First-principles data

r2SCAN+rVV10 gives the band of the up-and-down vibration of H bonded to three Ir (one mode per cell) at the reacting site before the step F* + H* → HF (earlier: HF dissociates at a bond to H) on uncovered (111) face of iridium (1.0 nm² cell) (remark: such values missed their lab check in r2SCAN+rVV10) a harmonic frequency of 1162 cm⁻¹ and a vibrational wavenumber in the harmonic approximation with hydrogen exchanged for deuterium of 822 cm⁻¹. GGA-PBEsol gives polar Pca2₁ Hf<sub>0.75</sub>Zr<sub>0.25</sub>O<sub>2</sub> containing Ba on 3.12% of cation sites together with compensating O-site vacancies on 1.56% of O sites (stress-free, one quasi-random Hf23Zr8BaO63 cell, uniform polarization reversal with the polar and spacer layers swapping roles) (remark: not checked against measurements) an energy of the switched state relative to the initial state, with the dopant sites unchanged of 26.7 meV per formula unit and a ferroelectric polarization P<sub>s</sub> along c, half of the total reversal 2P_s of 49.2 μC/cm². r2SCAN molecular dynamics predicts that the Si PKA in O2 Si1 (α-quartz structure, bonded to 4 O, 180-atom cell at 0 K, kicked along [-0.41 0.18 0.24 -1], 51° from pointing at a bonded neighbour, on a line that passes 1.2 Å from the O atom 1.1 Å ahead) has a maximum displacement of the primary knock-on atom after a recoil of 11.9 eV of 1.68 Å, a maximum displacement of the primary knock-on atom after a recoil of 14.3 eV of 1.76 Å, a maximum displacement of the primary knock-on atom after a recoil of 17.2 eV of 1.92 Å, a maximum displacement of the primary knock-on atom after a recoil of 20.6 eV of 2.12 Å, a maximum displacement of the primary knock-on atom after a recoil of 24.8 eV of 2.39 Å and a maximum displacement of the primary knock-on atom after a recoil of 29.7 eV of 3.22 Å. optB88-vdW on rev-vdW-DF2 geometries predicts that an ordered monolayer of the alkyne C8H6 (R-C≡CH → RCC* + ½ H2, R = phenyl) on clean Pt(111) single-crystal surface (5 molecules per nm², 2 per cell) (remark: this kind of calculation missed its lab check; such changes were mostly too negative; noisy by about 0.05 eV; includes a rearrangement of the surface) has a coating-induced work function change of -2.50 eV. r²SCAN predicts that a pair made of magnesium replacing hafnium and sulfur replacing oxygen in monoclinic HfO<sub>2</sub> (charge +4, at a 3-fold site of O, C1 symmetry, local vibrational mode: the 2nd highest of 2) (remark: its lab check passed, but had no case like this) has a vibrational isotope shift Δν in the harmonic approximation with the defect's S changed from ³²S to ³⁴S of -7.4 cm⁻¹. HSE gives a pair made of oxygen replacing phosphorus and silicon replacing indium in zinc-blende InP (F-43m) (charge +1, spin 1/2, about Cs symmetry, nucleus: In with 4 P at 2.55 to 2.58 Å, 4.17 Å from the atom with the most spin, mean of 2 alike) (remark: this charge is never the stable one; the isotropic part lacks core polarization) a smallest-magnitude principal component of the indium-115 hyperfine interaction of 51.4 MHz, an intermediate-magnitude principal value of the ¹¹⁵In hyperfine tensor of 52.4 MHz and a largest-magnitude principal value of the ¹¹⁵In hyperfine tensor of 62.7 MHz. r²SCAN predicts that BAs (F-43m) at 3.12% Cd occupancy of the B site (1.1×10²¹ Cd atoms per cm³) (periodic array of neutral dopants, at the undoped r2SCAN lattice, no spin-orbit coupling) (remark: not checked against measurements) has an E<sub>VBM</sub> − E<sub>F</sub> of 0.318 eV and a distance of the Fermi level below the bottom of the conduction band of 1.384 eV. PBEsol on HSE06 geometries predicts that a pair made of fluorine replacing oxygen and magnesium replacing aluminum in sapphire (Al<sub>2</sub>O<sub>3</sub>) (charge -1, spin 1/2, about C1 symmetry, nucleus: Al with 5 O at 1.83 to 2.00 Å, 2.69 Å from the atom with the most spin) (remark: this charge is never the stable one) has a ²⁷Al C<sub>Q</sub> of -4.06 MHz and a net spin within the atom's Voronoi cell of 0.085 electrons. r2SCAN+rVV10 predicts that the etch step SF4(g) → F (on 1 Zn) + SF3 (on 1 S and 1 Zn) (SF4 breaking its S-F bond) on bare ZnS(110) (zinc-blende phase) (1.22 nm² cell) has a Bader charge of the reacting S at the TS of 1.96 e and a Bader charge of the reacting F at the TS of -0.69 e. RPBE gives the θ-CuAl<sub>2</sub> (112)[1-10] symmetric tilt grain boundary with Zn replacing Al (1.21 solute atoms per nm²) (remark: not checked against measurements; may include another fault beside the boundary; a lower structure may exist) an E<sub>seg</sub> at the most stable site vs. the same site type in bulk CuAl<sub>2</sub> (negative if bound) of -0.27 eV. ωB97X-D3(BJ) predicts that the gas-phase abstraction Rh(EtCp)(CO)2 + CH3 → Rh(cyclo[C(CHCH3)CHCHCHCH])(CO)2 + CH4 has a r(C–H) of the reacting bond in the first reactant of 1.10 Å, a MBO of the reacting C–H bond in reactant 1 of 0.94, a net charge on the Rh atom in reactant 1 by Hirshfeld partitioning of 0.21 e and a Hirshfeld charge q(C) at the first reactant's reaction site of -0.07 e. rev-vdW-DF2 gives SiH3N(CH3)2 adsorbed on Si-terminated IrSi(011) (axes b < a < c) precovered with 5.1 F per nm² (1.57 nm² cell) (remark: it may split as it lands) a shortest adsorbate-to-substrate H–Ir bond distance of 1.73 Å, an internal C-N bond length of the adsorbate of 1.46 Å, an internal N-Si bond length of the adsorbate of 1.69 Å and a r<sub>max</sub>(Si–H), adsorbate-internal bonds of 1.74 Å. harmonic transition-state theory on RPBE//rev-vdW-DF2 predicts that the reaction CH4* → CH3* + H* on Al/Rh-terminated RhAl(110) precovered with 7.9 CH3 per nm² (1.01 nm² cell) has a log₁₀ of the forward rate constant k<sub>f</sub> (s⁻¹) at 200 °C of -17.7, a log₁₀ of the forward rate constant k<sub>f</sub> (s⁻¹) at 300 °C of -12.9, a log₁₀ of the forward rate constant k<sub>f</sub> (s⁻¹) at 400 °C of -9.6, a 300 °C reverse rate constant per site at unit coverages, log10(k/s⁻¹) of 11.3 and a log10 of the reactive sticking coefficient at 300 °C, neglecting site blocking by the layer of -25.9. ωB97M-V//ωB97X-D3(BJ) gives the product complex of the gas-phase ligand exchange Ru(acac)3 + BH3 → RuH(acac)2 + BH2OC(CH3)(CHC(CH3)(O)) (doublet; acac: acetylacetonate) (remark: not checked against measurements) a relative enthalpy ΔH at 298 K (isolated reactants taken as zero) of -117.6 kJ mol⁻¹. RPBE ΔSCF on r2SCAN+rVV10 geometries gives a Si atom (in ClSi; bonded to Cl, and to 4 Ta of the surface) of reacted Si2Cl6 (split into ClSi (on Ta), 5 × Cl (on Ta) and Si (on Ta)) on uncovered (110) face of tantalum (coverage 0.81 per nm²) (remark: its lab check passed, but had no case like this; other products may be lower) a Si 2p3/2 binding energy (referenced to the Fermi level, calibrated to one measured line) of 98.99 eV. r2SCAN-D4//ωB97X-D3(BJ) predicts that an intermediate local minimum on the PES of the gas-phase insertion NbF<sub>5</sub> + GeH<sub>2</sub> → Nb(GeH<sub>2</sub>F)F<sub>4</sub> (singlet, with both the old and the new bonds) (remark: not checked against measurements) has a relative enthalpy ΔH at 298 K (isolated reactants taken as zero) of -98.9 kJ mol⁻¹.